{"formula": "an isolated pair of neutral As and Mo atoms", "case": "lowest electronic state found, spin-unrestricted", "xc": "scalar-relativistic Hartree-Fock", "remark": "unlike r2SCAN's", "net number of unpaired electrons at 0.35 Å": 3, "net number of unpaired electrons at 0.4 Å": 3, "net number of unpaired electrons at 1.2 Å": 3, "net number of unpaired electrons at 1.3 Å": 5}
{"formula": "trigonal silica", "sg": "P3121, #152", "case": "α-quartz structure, uniaxial strain perpendicular to the (10-10) plane, in-plane lattice parameters fixed", "xc": "r2SCAN", "lowest phonon frequency at 36% tensile strain (small-supercell wavevectors, translational modes excluded, negative if imaginary) [THz]": 1.96}
{"formula": "(-111) surface of monoclinic ZrO2, bare at first, after ligand exchange of 10.5 O per nm² at a ratio of 2 F per O", "case": "in-plane supercell area: 1.33 nm2", "xc": "r2SCAN+rVV10", "remark": "a rebuilt layer, which a real surface needn't reach; from a provisional projection", "initial-state average ICOHP of the back bonds to O left unbroken, for surface Zr that gains 1 added F neighbours [eV]": -3.99, "post-modification mean ICOHP of surviving back bonds to O at surface Zr bonded to 1 added F [eV]": -4.19}
{"formula": "orthorhombic rhodium silicide (010) surface", "sg": "Pnma, #62", "case": "axes: 5.6 × 3.1 × 6.4 Å", "xc": "RPBE//rev-vdW-DF2", "remark": "not checked against measurements", "surface energy [J/m²]": 1.57}
{"formula": "gas-phase dissociation InMe(NH3)⁺ → In(NH3) + CH3⁺", "xc": "ωB97M-V//ωB97X-D3(BJ)", "remark": "not checked against measurements", "reaction energy for dissociation at 0 K [eV]": 5.45}
{"formula": "Pca2₁ Hf0.5Zr0.5O2 with Sc on 6.25% and W on 3.12% of the cation sites", "case": "no applied stress, one SQS realization with cell contents Zr15Hf14Sc2WO64", "xc": "PBEsol", "remark": "not checked against measurements", "average ion-clamped dielectric constant ε∞": 5.41}
{"formula": "amorphous multicomponent oxide with In, Ga and Zn cations in a mole ratio of 2:1:1", "case": "O atom (neighbours In at 2.05 Å (which has 5 O), In at 2.15 Å (5 O), Zn at 2.20 Å (4 O), In at 2.23 Å (6 O); 2.61 Å from the defect) at interstitial H (charge -1; as H on metal; nearest metals Zn at 1.7 Å, In at 1.9 Å, In at 2.6 Å, Zn at 2.7 Å and In at 3.0 Å)", "xc": "r2SCAN", "remark": "such values missed their lab check; a learned potential made the glass; usually not the lowest form at this charge", "NQCC C_Q for ¹⁷O [MHz]": 3.34, "quadrupole asymmetry parameter η": 0.71}
{"formula": "acetic acid adsorbed on hydroxylated monoclinic HfO2(-111), with 2.3 terminal OH, 2.3 bridging OH and 2.3 H2O per nm²", "case": "coverage 0.76 per nm², reacted: split into C2H3O2 (on Hf) and H (on O), 1 O-H bond opened", "xc": "rev-vdW-DF2//r2SCAN+rVV10", "remark": "not checked against measurements; other products may be lower", "adsorption energy of the reacted state relative to the gas-phase molecule (negative if exothermic) [eV]": -1.50}
{"formula": "CH3CH2CH3 adsorbed on Ni(111)", "xc": "r2SCAN+rVV10//rev-vdW-DF2", "remark": "the same calculation in rev-vdW-DF2 missed its lab check", "adsorption energy, with more negative values meaning stronger binding [eV]": -0.44, "E_f (vs. CH4(g), H2(g)) [eV]": 1.06}
{"formula": "a-TiO2 with an OH site density of 4.1 sites/nm²", "case": "tetrakis(dimethylamido)hafnium adsorbed on a full inhibitor layer of ethanol (bound by EtOH + OH* → C2H5O* + H2O; 4.1 per nm²), less one molecule per cell,, 1.46 nm² periodic slab model", "xc": "transition-state theory on optB88-vdW//r2SCAN+rVV10", "remark": "not checked against measurements; one patch of a glass that a learned potential made; with estimated vibrations", "Arrhenius activation energy for molecular desorption (250 °C) [eV]": 1.78, "common logarithm of k_des in s⁻¹ for the molecularly adsorbed species leaving intact at 150 °C": 1.7, "common logarithm of k_des in s⁻¹ for the molecularly adsorbed species leaving intact at 250 °C": 5.8, "common logarithm of k_des in s⁻¹ for the molecularly adsorbed species leaving intact at 350 °C": 8.5}
{"formula": "single Ni atom on freestanding pristine monolayer MoSe2 in the 1H phase", "xc": "rev-vdW-DF2 on r2SCAN+rVV10 geometries", "remark": "the same calculation in r2SCAN+rVV10 missed its lab check", "binding energy at the most stable site, relative to the free atom (positive = bound) [eV]": 3.01, "transition-state energy for penetration relative to the free atom [eV]": -1.57}
{"formula": "beta-Si3N4 (0001) with 6.0 OH and 6.0 NH groups per nm²", "case": "HfCl4 adsorbed, 1.50 nm² periodic slab model", "xc": "transition-state theory on ωB97M-V//r2SCAN+rVV10", "remark": "not checked against measurements; includes a surface proton's move; the slab has a lower form", "Arrhenius activation energy for molecular desorption (250 °C) [eV]": 1.54, "common logarithm of k_des in s⁻¹ for the molecularly adsorbed species leaving intact at 150 °C": -1.1, "common logarithm of k_des in s⁻¹ for the molecularly adsorbed species leaving intact at 250 °C": 2.4, "common logarithm of k_des in s⁻¹ for the molecularly adsorbed species leaving intact at 350 °C": 4.8, "common logarithm of k_des in s⁻¹ for the molecularly adsorbed species leaving intact at 450 °C": 6.5}